According to PBEsol+DMFT, a Sb substitutional on As (site 2 of 3) in As$_4$La$_2$Rh$_3$V (C222) (site fraction 1/12) has a largest persistent d-electron local moment in the paramagnet of 1.828 μ_B and a largest instantaneous d-shell moment m$_{inst}$ of 2.549 μ_B.
At the DFT (LDA) level, Al$_3$Hf$_3$Rh$_2$ (P-62m) shows a density of states N(E) averaged over approximately E$_F$ ± 0.4 eV of 0.512 states/eV per atom.
At the hybrid DFT (HSE06) level, the (110) surface of Ba3SrCa2 (P4/mmm) (13.2 Å film) shows an E$_{vac}$ − E$_F$ of 2.34 eV.
According to hybrid DFT (HSE06), the wolframite-type MoO$_4$Zn(001) surface (9.7 Å thick layer) has a surface energy per unit area of 0.55 J/m^2.
According to TASK, the (100) surface of CsHgBrI2 (P21/m) (7.8 Å film) has a VBM depth below vacuum of 6.21 eV.
According to DFT (r2SCAN), O$_6$RuSr$_2$Ti (P4/mmm) has an average volume per atom of 12.0 Å3/atom.
According to MACE-MPA-0 (machine-learned potential), an Au substitutional on Nb in A15 GeNb$_3$ (site fraction 1/24) has a ΔE$_{sub}$ of 0.94 eV.
At the hybrid DFT (HSE06) level, O$_2$S$_2$SnSr$_2$ (C2/m) shows a ΔE$_f$ of -1.99 eV/atom.
At the optB86b-vdW level, Al$_2$NiRu$_2$ (I4mm) (remark: doubtful: it includes the strain energy of another functional's geometry) shows a ΔE$_f$ of -0.41 eV/atom.
At the HISS+SOC level, G-phase Al$_{12}$Mn shows a density of states N(E) averaged over approximately E$_F$ ± 0.4 eV of 0.213 states/eV per atom.
At the PBE0 level, Cd3HgTe4 (Amm2) (remark: doubtful: it includes the strain energy of another functional's geometry) shows a mixing energy relative to CdTe and HgTe in the P42/mnm structure of 1.087 meV atom⁻¹.
At the PET-OMAD-S (machine-learned potential) level, WInO4 (P21/c) shows an average volume per atom of 12.1 Å3/atom.